First-principles data

| Crystal | Space group | Case | Theory | Remark | Result |
|---|---|---|---|---|---|
| Al4P3Bi | I-42m | - | r²SCAN | doubtful | directionally averaged hole effective mass (harmonic mean) 0.300 m₀ |
| Ir5Co | Amm2 | spins up-up-down-down | OFR2 | - | calculated Eg 0.00 eV |
| Pt4Cd3Al | I4/mmm | - | MACE-MPA-0 (machine-learned potential) | - | bulk modulus B0 149 GPa |
| SrWF6 | R-3m | - | r²SCAN | without LO-TO splitting | ω_max(Γ) 643 cm^-1 |